Calculated properties

8H hexagonal perovskite LiBa4Ta3O12; BLYP (remark: of the electrons alone, at long wavelengths); refractive index 2.12; birefringence 0.0744
chrysoberyl (BeAl2O4), r2SCAN-D4 optimized structure; r2SCAN (remark: of the electrons alone, at long wavelengths); refractive index 1.73; birefringence 0.00693; vs observed: refractive index = 1.75 (at 589 nm), size of the birefringence = 0.009 (chrysoberyl, single crystal, natural gem)
galena (PbS); BLYP (remark: of the electrons alone, at long wavelengths); refractive index 3.76; birefringence 0.000; vs observed: refractive index = 4.19 (at 6000 nm)
scheelite-type PbWO4; PBE (remark: of the electrons alone, at long wavelengths); refractive index 2.17; birefringence 0.0638; vs observed: refractive index = 2.3 (single crystal), size of the birefringence = 0.08 (stolzite, at 589 nm)
ZnAl2O4 spinel [#227]; HSE06+D3 (remark: of the electrons alone, at long wavelengths); refractive index 1.77; birefringence 0.000; vs observed: refractive index = 1.8 (gahnite, at 589 nm)
orthorhombic GdAlO3; revPBE (remark: of the electrons alone, at long wavelengths); refractive index 2.12; birefringence 0.0322
orthorhombic LiCuVO4 [#74], structure from r2SCAN relaxation; HSE06 (remark: on the structure from r²SCAN, of the electrons alone, at long wavelengths); refractive index 2.06; birefringence 0.214
monoclinic SrGa2O4 [#14]; r²SCAN0 (remark: of the electrons alone, at long wavelengths); refractive index 1.71; birefringence 0.0355
orthorhombic Sr(N3)2 [#70]; r²SCAN0 (remark: of the electrons alone, at long wavelengths); refractive index 1.65; birefringence 0.341
triclinic Ag2Mo2O7; BLYP (remark: it relaxed far from the starting structure; of the electrons alone, at long wavelengths); refractive index 2.24; birefringence 0.214
YAG (Y3Al5O12) [Ia-3d]; PBE0 (remark: of the electrons alone, at long wavelengths); refractive index 1.81; birefringence 0.000; vs observed: refractive index = 1.829 (garnet)
NaCl-type LiBr; HSE06 (remark: of the electrons alone, at long wavelengths); refractive index 1.80; birefringence 0.000; vs observed: refractive index = 1.784 (NaCl type, at 589 nm, 291 K)
NaBa4Sb3O12 [Im-3m], on the r2SCAN+D4 structure; r2SCAN (remark: of the electrons alone, at long wavelengths); refractive index 2.00; birefringence 0.000
hexagonal ZnS; HSE06+D3 (remark: of the electrons alone, at long wavelengths); refractive index 2.26; birefringence 0.0215; vs observed: ZnS (cubic, F-43m): refractive index = 2.4 (at 632 nm, 298 K); ZnS (wurtzite, P63mc): size of the birefringence = 0.004 (single crystal, at 1400 nm)
fluorite-type SrF2, structure from r2SCAN relaxation; r²SCAN with independent particles and r²SCAN's gap, at 589 nm; refractive index 1.50; birefringence 0.000; vs observed: refractive index = 1.413 (single crystal, at 5000 nm)
alpha-BiB3O6 [#5]; r2SCAN (remark: of the electrons alone, at long wavelengths); refractive index 1.82; birefringence 0.166; vs observed: refractive index = 1.784 (single crystal, at 1064 nm, middle principal value, 298 K)